Simulation summary

At the transition-state theory on rev-vdW-DF2//r2SCAN+rVV10 (no better than guessing on published processes) level, the initial uptake of tetrakis(dimethylamido)molybdenum after the inhibitor (dimethylamino)trimethylsilane (100 Pa; a layer with a one-molecule gap in each cell wherever it stays) on bare W(110) versus amorphous Si3N4 with 4.3 NH2 and 4.3 NH per nm² (precursor at 10 Pa) (remark: this method missed its lab check on sticking probabilities; first steps on ideal surfaces, not a film's selectivity; one patch of a glass that a learned potential made; the reference surface relaxed to a lower form; the slab has a lower form; this approach missed its lab check on selectivity; uptake on W(110) may be too high) shows a log10 of the uptake rate on W(110) over that on Si3N4 (150 °C) of 7.3 and a log10 of the uptake rate on W(110) over that on Si3N4 (250 °C) of 7.2.